First-principles data

crystal & symmetry & functional & remark & result \\
\hline
orthorhombic BaEr2CoO5 & Immm, orthorhombic & r²SCAN+U & 4f moments left out & max. atomic moment 2.44 μB; magnetization 0.00 T; energy advantage of parallel spin alignment over the best alternative arrangement -62 meV per magnetic atom \\
Rh7Pt5 & C2/m & r2SCAN & the magnetic order is undecided & max. atomic moment 0.39 μB; magnetization 0.20 T; absolute value of the spin polarization at E$_{F}$ 17 %; energy advantage of parallel spin alignment over the best alternative arrangement 1 meV per magnetic atom \\
LaGe (lanthanum monogermanide) & Pnma & r2SCAN & the magnetic order is undecided & max. atomic moment 0.07 μB; magnetization 0.00 T; absolute value of the spin polarization at E$_{F}$ 0.00 %; energy advantage of parallel spin alignment over the best alternative arrangement -3 meV per magnetic atom \\
Ba3InN & C2/m & r²SCANh & the magnetic order is undecided & max. atomic moment 0.59 μB; magnetization 0.00 T; energy advantage of parallel spin alignment over the best alternative arrangement -67 meV per magnetic atom \\
MnFe64Si63 & Pm-3m & r2SCAN & the magnetic order is undecided & max. atomic moment 3.37 μB; magnetization 0.04 T; absolute value of the spin polarization at E$_{F}$ 23 % \\
ZrPu$_{6}$O$_{12}$ & R$\bar{3}$ & r2SCAN & - & max. atomic moment 4.08 μB; magnetization 1.17 T; absolute value of the spin polarization at E$_{F}$ 100 %; energy advantage of parallel spin alignment over the best alternative arrangement 11 meV per magnetic atom \\
Ti$_{4}$GeSb$_{2}$ & I4/mcm & r2SCAN & the magnetic order is undecided & max. atomic moment 0.40 μB; magnetization 0.00 T; absolute value of the spin polarization at E$_{F}$ 0.00 %; energy advantage of parallel spin alignment over the best alternative arrangement -4 meV per magnetic atom \\
SrBi5O9 & P1 & r²SCAN+rVV10 & the magnetic order is undecided & max. atomic moment 0.33 μB; magnetization 0.00 T; energy advantage of parallel spin alignment over the best alternative arrangement -1 meV per magnetic atom \\
MnMgAg$_{2}$O$_{4}$ & P2/m & r²SCAN+U & - & max. atomic moment 2.69 μB; magnetization 0.00 T; energy advantage of parallel spin alignment over the best alternative arrangement -3 meV per magnetic atom \\
Hf$_{16}$Zn$_{15}$CuO$_{48}$ & P1 & r2SCAN & the magnetic order is undecided & max. atomic moment 0.68 μB; magnetization 0.01 T; energy advantage of parallel spin alignment over the best alternative arrangement 0.0 meV per magnetic atom \\
TcCo5Ga4 & P4/mmm & r2SCAN & - & max. atomic moment 1.54 μB; magnetization 0.44 T; absolute value of the spin polarization at E$_{F}$ 13 % \\
Ca$_{2}$Sr$_{2}$N$_{3}$ & C2/m & r2SCAN & - & max. atomic moment 0.67 μB; magnetization 0.00 T; energy advantage of parallel spin alignment over the best alternative arrangement -1.8 meV per magnetic atom \\
popovite (Cu$_{5}$O$_{10}$As$_{2}$) & - & r²SCAN+U+rVV10 & - & max. atomic moment 0.70 μB; magnetization 0.00 T; energy advantage of parallel spin alignment over the best alternative arrangement -12 meV per magnetic atom \\
CrCoTeO$_{6}$ & P2$_{1}$2$_{1}$2 & r²SCAN+U+rVV10 & - & max. atomic moment 2.59 μB; magnetization 0.00 T; energy advantage of parallel spin alignment over the best alternative arrangement -15 meV per magnetic atom \\
Rh$_{3}$B & Cmcm & r2SCAN & - & max. atomic moment 0.42 μB; magnetization 0.30 T; absolute value of the spin polarization at E$_{F}$ 4 %; energy advantage of parallel spin alignment over the best alternative arrangement 6 meV per magnetic atom \\
Mn$_{2}$CoLi$_{3}$O$_{6}$ & C2 & r2SCAN & - & max. atomic moment 3.22 μB; magnetization 0.00 T; energy advantage of parallel spin alignment over the best alternative arrangement -19 meV per magnetic atom \\